Calculated properties

transition-state structure for Cl diffusing into the Cu(111) slab, Cl at 2.0 atoms/nm², between the most stable on-surface site and the most stable site in the 2.15–4.3 Å subsurface region by rev-vdW-DF2 (remark: a whole plane shifted sideways, so it may depend on the slab's size; the saddle leads to a state with a displaced host atom) → maximum relaxation distance of any host atom 1.63 Å, elastic energy of the host crystal 3.65 eV
TS for C penetration into the Al/Ru-terminated RuAl(110) surface, carbon coverage 1.3 nm⁻², connecting the most favorable sites at most 2.15 Å and 2.15–4.3 Å beneath the surface by rev-vdW-DF2 → maximum relaxation distance of any host atom 0.87 Å, elastic energy of the host crystal 2.13 eV